Computed values

orthorhombic C2 Mg1 N4 Zn1 in I2_12_12_1, #24 / HSE06 / calculated E_gap 5.06 eV
hexagonal Se4 Ti3 in P6_3/m, #176, substitutional Hf on the Ti site, 1 in 12 / HSE06 (remark: doubtful: it includes the strain energy of another functional's geometry) / ΔE_sub -0.07 eV
monoclinic Pt1 S1 Se5 Sn1 Zr1 in Cm, #8 / rev-vdW-DF2 / electron band mass 0.67 mₑ
orthorhombic Ag1 S1 Sb1 (100) surface in Pnma, #62, 6.2 Å film / r2SCAN+D3(BJ)-ATM / electron affinity χ 4.36 eV
orthorhombic WAs2 (tungsten diarsenide) in Cmc2_1, #36 / PBEsol / formation enthalpy -0.06 eV per atom
GeSi7 in P-4m2, Bi substituting for Ge, 1 in 4 / r2SCAN / ΔE_sub 1.76 eV
orthorhombic Ca1 O4 Ti2 in Cmcm, #63, substitutional Ag on the Ca site, 1 in 6 / MS-B86bl / N(E) within ~0.4 eV of EF 0.382 states/eV per atom
monoclinic Ca1 Na2 O4 Zn2 in C2/m, #12, neutral O vacancy (next to 1 Zn), 27-atom cell / HISS / calculated largest Eg near the Fermi energy 2.641 eV / calculated E_LUMO − E_HOMO 2.641 eV
cubic Ag4 Nb1 O12 Ta3 in Im-3m, #229 / GW (G₀W₀@r2SCAN) / calculated E_gap 2.84 eV
monoclinic Au1 Ba1 Bi1 Se3 (010) surface in P2_1/m, #11, 4.2 Å film / PBEsol (remark: doubtful: the cells may differ in a second way, such as a distortion that only some of them made, so their differences needn't come from the stated change) / calculated lowest direct bandgap 1.502 eV
tetragonal Ba1 K1 O6 Ta2 in I4/mmm, #139, substitutional N on the O site, 1 in 18 / EV93 / N(E) within ~0.4 eV of EF 0.155 states/eV per atom
BaRuO4F in C2/m, Os substituting for Ru, 1 in 4 / PBEsol / net spin magnetization integrated over the cell 4 Bohr magnetons / maximum local spin moment 0.470 Bohr magnetons
tetragonal As1 Au1 O4 (100) surface in I-4, #82, 6.0 Å film / HSEsol+SOC / calculated lowest direct bandgap 3.433 eV
orthorhombic Ca2 Mg1 O3 (001) surface in Immm, #71, 4.9 Å film / GW (G₀W₀@PBEsol) / calculated E_gap 3.28 eV
tetragonal Cu1 Si1 Y1 in P4/nmm, #129 / PBEsol / N(E) within ~0.4 eV of EF 0.412 states/eV per atom
rhombohedral Al3 La1 Pt4 in R-3m, #166, substitutional Sn on the Al site (8-fold site), 1 in 21 / HSE06 / ΔE_sub 2.33 eV
orthorhombic Be1 Hg1 S2 (100) surface in Pmn2_1, #31, 3.7 Å film / PBEsol / calculated E_gap 2.49 eV
hexagonal Os2 U1 (10-10) surface in P6_3/mmc, #194, 9.3 Å film / BEEF-vdW / calculated E_gap 0.00 eV
tetragonal Mg2 N4 Si1 Sn1 in I-42m, #121 / r2SCAN+rVV10 / formation enthalpy -0.92 eV per atom
trigonal Pd1 Sn2 Zr6 in P31m, #157, substitutional Bi on the Sn site, 1 in 6 / mBEEF / N(E) within ~0.4 eV of EF 0.956 states/eV per atom
TiV3 in Fm-3m, Hf substituting for Ti, 1 in 8 / PBEsol+DMFT / max. long-lived d moment (PM state) 0.640 Bohr magnetons / largest instantaneous d-electron local moment 2.036 Bohr magnetons
V5Cr4 in I4/mmm, (100) surface, 8.7 Å film / LDA (remark: doubtful: it includes the strain energy of another functional's geometry) / surface energy σ 4.07 J m-2
trigonal Au1 In1 Pd2 Sn2 (10-10) surface in P-3m1, #164, 4.0 Å film / r2SCAN+SOC (remark: doubtful: it includes the strain energy of another functional's geometry) / surface energy σ 0.60 J m-2
tetragonal Al5 Cu1 in P4/mmm, #123, substitutional Ga on the Al site (site 1 of 3), 1 in 20 / LDA (remark: doubtful: it includes the strain energy of another functional's geometry) / ΔE_sub 0.03 eV